Calculated properties

manganese cobalt oxide (MnCoO4) (space group #74), (110) facet, slab thickness = 4.0 Å by LDA => E_vac − E_F 6.04 eV
manganese nickel phosphide (MnNiP) (space group #129), (001) facet, slab thickness = 11.6 Å by HSE06 => E_vac − E_F 3.63 eV
LaYInGa, (110) film, about 8 Å thick, with Sn for the outermost In by HSE06 => E_vac − E_F 3.67 eV
simple cubic polonium(001) surface, slab thickness = 9.9 Å by SOGGA => E_vac − E_F 4.26 eV
Nb6WMo5 intermetallic (space group #71), (001) facet, slab thickness = 20.3 Å by BEEF-vdW => E_vac − E_F 4.64 eV
Sr2Ag6Sn intermetallic, (10-10) film, around 10 Å in thickness, indices relative to the ordered structure's axes, outermost Ag exchanged for Li by PBEsol => E_vac − E_F 2.51 eV
Rh3Co4 intermetallic (space group #166), (11-20) facet, slab thickness = 5.2 Å by r2SCAN+rVV10 => E_vac − E_F 4.45 eV
LiTl intermetallic (space group #221), (110) facet, slab thickness = 16.9 Å by HSE06 => E_vac − E_F 3.52 eV
CaBe2Ge2-type Pd2SrSb2(100) surface, slab thickness = 13.9 Å by MS-B86bl => E_vac − E_F 3.88 eV
NbCo4Al5 intermetallic (space group #123), (110) facet, slab thickness = 8.0 Å by optB86b-vdW => E_vac − E_F 4.81 eV
Zr2Co2Al intermetallic (space group #71), (010) facet, slab thickness = 15.6 Å by r2SCAN+rVV10 => E_vac − E_F 4.28 eV
rhodium, (001) film, approx. thickness 9 Å, Ni instead of the outermost Rh by PBEsol => E_vac − E_F 4.85 eV
Y3Cu4Zn2 intermetallic (space group #12), (010) facet, slab thickness = 4.3 Å by vdW-DF3-opt2 => E_vac − E_F 3.10 eV
NiAuIn4 intermetallic (space group #123), (101) facet, slab thickness = 3.7 Å by AM05 => E_vac − E_F 3.79 eV
Mg3TaPd4 intermetallic (space group #123), (110) facet, slab thickness = 4.1 Å by PBEsol => E_vac − E_F 4.06 eV
hafnium zirconium niobium nitride (Hf2Zr2NbN5) (space group #107), (110) facet, slab thickness = 6.7 Å by HSE03 => E_vac − E_F 2.14 eV
nickel zinc germanide (Ni2Zn2Ge) (space group #164), (10-10) facet, slab thickness = 3.4 Å by LDA => E_vac − E_F 4.62 eV
SrPd2In (space group P63/mmc), (10-10) surface, 4.0 Å film by HSE06 (remark: doubtful) => E_vac − E_F 2.87 eV
Ti2NbRu3 (space group P4/mmm), (101) surface, 8.7 Å film by r²SCAN => E_vac − E_F 3.81 eV
TiV6Mo5 (space group Cmmm), (010) surface, 12.9 Å film by HSE06 => E_vac − E_F 4.80 eV
Hf2CoCuGe2 (space group P3m1), (11-20) surface, 8.1 Å film by AM05 => E_vac − E_F 4.01 eV
CaRhPtGa2 intermetallic (space group #129), (100) facet, slab thickness = 8.5 Å by v2-sregTM => E_vac − E_F 4.10 eV
Cu8Sn intermetallic (space group #139), (110) facet, slab thickness = 11.0 Å by PBEsol => E_vac − E_F 4.63 eV
chromium titanium zirconium nitride (CrTi2ZrN4) (space group #160), (11-20) facet, slab thickness = 7.6 Å by HISS (remark: doubtful: this k-mesh is coarse for a metal) => E_vac − E_F 2.96 eV